compound, symmetry, functional, formation energy [eV per atom]
MoTaNb2, Fm-3m, SevenNet-0 (machine-learned potential), -0.13
Zn2CuLi, Immm, PET-OMat-S (machine-learned potential), -0.20